Simulation summary

* dissociation of adsorbed C$_2$H$_2$ into 2 adsorbed CH on Rh(111) with 3.0 preadsorbed CHC per nm², 1.01 nm² surface supercell: rev-vdW-DF2 (remark: this method missed its lab check on clean surfaces' barriers) transition-state energy relative to the adsorbed reactant 0.88 eV, E$_a$,rev (from separately adsorbed products) 1.19 eV
* gaseous PbH3⁺, singlet, cation of: lead trihydride: ωB97X-D3(BJ) harmonic wavenumber of normal mode 1 of 6 in order of increasing frequency 598 cm^-1, harmonic wavenumber of normal mode 2 of 6 in order of increasing frequency 598 cm^-1, harmonic wavenumber of normal mode 3 of 6 in order of increasing frequency 701 cm^-1, harmonic wavenumber of normal mode 4 of 6 in order of increasing frequency 1989 cm^-1, harmonic wavenumber of normal mode 5 of 6 in order of increasing frequency 2033 cm^-1, harmonic wavenumber of normal mode 6 of 6 in order of increasing frequency 2033 cm^-1
* wurtzite AlN with Mg on 4.17% of the cation sites and Ge on 4.17% of the cation sites, stress-free, one quasi-random Al44Mg2Ge2N48 cell: DFT (r2SCAN) piezoelectrically stiffened longitudinal sound velocity along the c axis 10.88 km/s
* Mg_Sn point defect in suspended monolayer 1T-SnS$_2$: hybrid DFT (HSE06) (remark: one charge is never the lowest in HSE06 (negative U); such values missed their lab check) E(0/−1) - E$_{VBM}$ 2.11 eV, E$_{CBM}$ - E(0/−1) 0.42 eV, charge-state transition energy E(0/-1) on the absolute vacuum scale -5.33 eV, E(−1/−2) - E$_{VBM}$ 1.56 eV, E$_{CBM}$ - E(−1/−2) 0.96 eV, charge-state transition energy E(-1/-2) on the absolute vacuum scale -5.88 eV